Computed values

Crystal; Symmetry; Case; Method; Coherence fraction κC/(κP + κC) at 300 K from r2SCAN BTE calculations with one element's mass modified [%]; Γ_4ph/Γ_total of heat-carrying phonons at 300 K (r2SCAN, BTE, mass of one element changed) [%]; κ-weighted median phonon MFP at 300 K with mass substitution on one element (Boltzmann transport, r2SCAN meta-GGA) [nm]; Lattice thermal conductivity along the a axis at 300 K from the Boltzmann transport equation in r2SCAN with the atomic mass of one element changed [W m⁻¹ K⁻¹]; b-axis lattice thermal conductivity at 300 K (BTE, r2SCAN) with the atomic mass of one element changed [W m⁻¹ K⁻¹]; κL along c at 300 K (r2SCAN BTE, mass of one atomic species changed) [W m⁻¹ K⁻¹]
MgAuF5; P-1; temperature: 300, mass of: Au, mass: 24.3; Boltzmann equation in r²SCAN, with Au's mass set to 24.3; 8.07; 14.3; 7.7; 5.78; 4.55; 4.24
Mg3ZnS4; P-43m; temperature: 300, mass of: Zn, mass: 112.4; Boltzmann equation in r²SCAN, with Zn's mass set to 112.4; 1.55; 8.6; 118.5; 14.52; 14.52; 14.52
pyrochlore Nd₂Pt₂O₇; -; temperature: 300, mass of: Pt, mass: 118.7; Boltzmann equation in r²SCAN, with Pt's mass set to 118.7; 4.00; 7.0; 172.8; 13.68; 13.68; 13.68
Nd2GeBr2; P-3m1; temperature: 300, mass of: Br, mass: 287.6; Boltzmann equation in r²SCAN+rVV10, with Br's mass set to 287.6; 2.89; 6.5; 41.2; 3.26; 3.26; 0.50
alpha-SrSiO3; C2/c; temperature: 300, mass of: Sr, mass: 40.1; Boltzmann equation in r²SCAN, with Sr's mass set to 40.1; 12.85; 6.9; 28.4; 3.14; 3.10; 3.93
chalcopyrite zinc silicon arsenide; -; temperature: 300, mass of: Si, mass: 65.4; Boltzmann equation in r²SCAN, with Si's mass set to 65.4; 0.87; 7.6; 247.4; 21.96; 21.96; 21.83
SrSbO₂Cl; #63; temperature: 300, mass of: Sr, mass: 207.2; Boltzmann equation in r²SCAN+rVV10, with Sr's mass set to 207.2; 2.89; 7.2; 18.0; 3.12; 1.74; 7.05
cubic zinc telluride; -; temperature: 300, mass of: Zn, mass: 24.3; Boltzmann equation in r²SCAN, with Zn's mass set to 24.3; 1.00; 25.0; 161.1; 28.64; 28.64; 28.64
orthorhombic calcium hafnate; -; temperature: 300, mass of: Ca, mass: 10.0; Boltzmann equation in r²SCAN, with Ca's mass set to 10; 8.00; 9.0; 47.3; 5.90; 6.44; 7.06
KBiO2; C2/c; temperature: 300, grain: 20, mass of: K, mass: 133.0; Boltzmann equation in r²SCAN, with K's mass set to 133; 6.43; 12.2; 24.9; 2.32; 1.21; 2.40
wurtzite-stannite CZGS; -; temperature: 300, mass of: Ge, mass: 28.0; Boltzmann equation in r²SCAN, with Ge's mass set to 28; 2.03; 12.7; 214.9; 8.23; 7.21; 8.87
MgBe₂Te₃; #9; temperature: 300, mass of: Mg, mass: 112.4; Boltzmann equation in r²SCAN, with Mg's mass set to 112.4; 1.19; 6.6; 160.5; 8.33; 7.83; 8.38
ternary skutterudite Rh₂Ge₃S₃; -; temperature: 300, mass of: Ge, mass: 204.0; Boltzmann equation in r²SCAN, with Ge's mass set to 204; 2.00; 2.0; 264.5; 9.31; 9.31; 9.55
aragonite calcium carbonate; #62; temperature: 300, mass of: Ca, mass: 87.6; Boltzmann equation in r²SCAN, with Ca's mass set to 87.6; 17.02; 18.3; 8.1; 2.41; 2.22; 1.98
BaSbO₂Cl; #63; temperature: 300, mass of: Ba, mass: 40.0; Boltzmann equation in r²SCAN, with Ba's mass set to 40; 4.33; 7.2; 20.9; 3.09; 1.99; 8.54
Sm₃GaO₆; #36; temperature: 300, mass of: Sm, mass: 88.9; Boltzmann equation in r²SCAN, with Sm's mass set to 88.9; 7.90; 4.3; 52.9; 5.29; 4.34; 6.54